DFT results

compound	system	method	remark	result
clean TiN(100)	MoO2Cl2 adsorbed on a full inhibitor layer of octylphosphonic acid (bound by OctPO3H2 → PC8H18O3* + ½ H2; 5.0 per nm²), less one molecule per cell,, A = 1.78 nm², P = 10 Pa	transition-state theory on rev-vdW-DF2//r²SCAN+rVV10	not checked against measurements; its electronic state is in doubt; with estimated vibrations	log10(θ) at adsorption-desorption equilibrium for the intact molecule, 400 °C, reactions ignored -8.0
OH-terminated monoclinic HfO2(-111) (2.3 terminal and 2.3 bridging OH nm⁻²)	RuO4 adsorbed, A = 1.31 nm², P = 10 Pa	transition-state theory on optB88-vdW//r²SCAN+rVV10	not checked against measurements	log10(θ) at adsorption-desorption equilibrium for the intact molecule, 250 °C, reactions ignored -2.7
bare Cu(111) slab	tetrakis(dimethylamido)hafnium adsorbed on a full inhibitor layer of butyltrihydroxysilane (bound by Si(nBu)(OH)3 → SiC4H11O3* + ½ H2; 5.4 per nm²), A = 1.48 nm², P = 10 Pa	transition-state theory on optB88-vdW//r²SCAN+rVV10	not checked against measurements; the reference layer relaxed to a lower form; with estimated vibrations	log10(θ) at adsorption-desorption equilibrium for the intact molecule, 250 °C, reactions ignored -9.2
amorphous SiO2 with 4.1 OH per nm²	H2 adsorbed on a full inhibitor layer of dichlorodimethylsilane (bound by SiMe2Cl2 + H* → SiC2H6Cl* + HCl; 2.8 per nm²), 1.45 nm² cell, gas at 10 Pa	transition-state theory on HSE06-D3(BJ)//r²SCAN+rVV10	r2SCAN+rVV10 missed its lab check on layers' densities and losses; one patch of a glass that a learned potential made; the slab has a lower form	log10(θ) at adsorption-desorption equilibrium for the intact molecule, 250 °C, reactions ignored -7.5